{"formula": "cubic ZrNH", "sg": "F-43m", "xc": "HSE", "calculated band gap [eV]": 2.72}
{"formula": "trigonal Sn2TiS3Se3", "sg": "P3m1", "xc": "rVV10", "remark": "without LO-TO splitting", "top optical phonon [cm⁻¹]": 317}
{"formula": "tetragonal CaZnGa2Al", "sg": "I-4m2", "xc": "HISS", "lowest optical phonon at the zone centre (negative if imaginary) [cm⁻¹]": 95.89}
{"formula": "hexagonal SrAuAs", "sg": "P63/mmc", "xc": "r²SCAN", "volume [Å³ per atom]": 24.8}